First-principles data

At the r2SCAN+D3(BJ) level, RbZnAs (P6_3/mmc) shows a calculated smallest direct gap of 0.803 eV.
At the DFT (PBEsol) level, MgC2 (P42/mnm) (+1.6% biaxial strain in the (110) plane) shows a lowest optical phonon at the zone centre (negative if imaginary) of -123.7 cm⁻¹, a mean electronic relative permittivity of 4.240 and a long-wavelength refractive index (mean over directions) of 2.059.